Calculated properties

r2SCAN+D3 predicts that BaIrN in P42/mmc has a crystal density of 9.29 g/cm³, a formation energy with respect to competing phases of -105 meV atom⁻¹ and a DOS at the Fermi level of 0.33 per eV per atom.
DFT (r2SCAN) gives orthorhombic LiSr3NbN4 in #52 a crystal density of 4.61 g/cm³, a formation energy with respect to competing phases of 24 meV atom⁻¹ and a cohesive energy (E_coh) of 4.71 eV atom⁻¹.
DFT (r2SCAN) predicts that ScTc2Al in Fm-3m has a crystal density of 7.16 g/cm³, a formation energy with respect to competing phases of 317 meV atom⁻¹, a cohesive energy (E_coh) of 5.19 eV atom⁻¹ and a DOS at the Fermi level of 0.92 per eV per atom.
DFT (r2SCAN) predicts that rhombohedral UBe16C9 in #166 has a crystal density of 4.29 g/cm³, a formation energy with respect to competing phases of 19 meV atom⁻¹, a cohesive energy (E_coh) of 5.45 eV atom⁻¹ and a DOS at the Fermi level of 0.04 per eV per atom.
DFT (r2SCAN) gives L12 Pt3Sn a crystal density of 17.92 g/cm³, a cohesive energy (E_coh) of 5.47 eV atom⁻¹ and a DOS at the Fermi level of 0.30 per eV per atom.
r2SCAN+rVV10 predicts that monoclinic Na5AuSe12 in #4 has a crystal density of 4.47 g/cm³, a formation energy with respect to competing phases of -5 meV atom⁻¹ and a cohesive energy (E_coh) of 2.92 eV atom⁻¹.
DFT (PBEsol) predicts that tetragonal Th2SnO2 in #139 has a crystal density of 10.13 g/cm³ and a DOS at the Fermi level of 0.16 per eV per atom.
When CsLuO2 (phase not stated) is measured, the density is 7.8 g/cm³. DFT (r2SCAN) predicts that hexagonal CsLuO2 in #186 has a crystal density of 7.95 g/cm³ and a cohesive energy (E_coh) of 5.50 eV atom⁻¹.